Computed values

Within DFT (PBE), a trigonal CdMnTe2(10-10) slab (space group #164) (3.7 Å thick layer) (remark: not the ground state) is found to have a surface formation energy of 0.3 J m⁻².
A neutral As vacancy (site 2 of 3) in In4Al4As3Sb5 (space group Cm) (48-atom cell, from the pure elements) was studied in DFT (PBEsol), where its formation energy E_f equals 3.3 eV.